{"compound": "Y5Al2Bi2", "space_group": "Cmce, No. 64", "method": "r2SCAN+rVV10", "size of the Bi NMR quadrupolar coupling C_Q [MHz]": 47.1, "highest Bi NQR frequency [MHz]": 7.85}
{"compound": "SrPdAuGa2", "space_group": "I-4m2, No. 119", "method": "r2SCAN", "size of the Pd NMR quadrupolar coupling C_Q [MHz]": 92.0, "highest Pd NQR frequency [MHz]": 27.6, "V_zz(Ga) [×10²¹ V/m²]": 1.34, "gallium electric field gradient (EFG) asymmetry parameter": 0.85, "size of the Ga NMR quadrupolar coupling C_Q [MHz]": 5.54, "highest Ga NQR frequency [MHz]": 3.08}